Calculated properties

## methylated amorphous SiO2 (a model of SiOCH), with 2.8 Si-CH3 and 1.4 OH per nm², reaction O-H* + SiH2I2 → O-SiHI2* + H2, 1.45 nm² cell, gas at 10 Pa
transition-state theory on r²SCAN+rVV10 results
remark: this method missed its lab check on sticking probabilities; one patch of a glass that a learned potential made; the slab may have a lower form; with estimated vibrations
log10 of the prefactor of the reaction from the adsorbed state in s⁻¹ at 250 °C: 11.2
lg(k/s⁻¹) for the reaction starting from the adsorbed state, 250 °C: -1.8